PbSi5Ge4C2 in Cm by r²SCAN -> cell volume per atom 18.7 Å³/atom
AlGa3N2P2 in P3m1, +0.8% biaxial strain in the (0001) plane by GGA-PBEsol -> out-of-plane strain normal to (0001) -0.391 %